Calculated properties

Task: estimate the r²SCAN result for an Au$_5$Cu$_4$Ge(101) slab (space group P4/mmm) (12.2 Å thick).
Answer: surface energy 1.12 J/m²

Q: What does HISS give for the (101) surface of BaSr2Fe2O6 (space group I4/mmm) (3.8 Å film) (remark: not the ground state)?
A: The theoretical band gap is 4.24 eV.